ditungsten boride (001) [I4/mcm]/strontium stannate (010) [Pnma]; r2SCAN+rVV10 (remark: this method failed a lab check: work of separation); work of separation per unit area 3.68 J/m^2
indium arsenide/In0.3125Al0.6875As0.1875Sb0.8125 heterojunction on In0.875Al0.125As(001); HSE06+SOC; conduction-band offset (In0.3125Al0.6875As0.1875Sb0.8125 minus InAs) 1.32 eV; valence-band offset (InAs minus In0.3125Al0.6875As0.1875Sb0.8125) -0.353 eV; theoretical E_g(InAs) 0.308 eV; theoretical E_g(In0.3125Al0.6875As0.1875Sb0.8125) 1.27 eV